amorphous In2O3, O atom (bonded to 4 In; 3.53 Å from the defect) at an O vacancy (charge +2; the missing O was bonded to 4 In; nearest metals In at 1.9 Å, In at 2.3 Å, In at 2.6 Å, In at 2.8 Å and In at 3.0 Å)
functional: HSE06 on r2SCAN geometries
remark: such values missed their lab check; a learned potential made the glass
C_Q (e²qQ/h) of ¹⁷O: -2.12 MHz

alpha-alumina, substitutional N impurity at the O site paired with a vacant O site, in its lowest form at each charge
functional: HSE06
remark: not checked against measurements
relaxation volume in charge state 0: 2.6 Å^3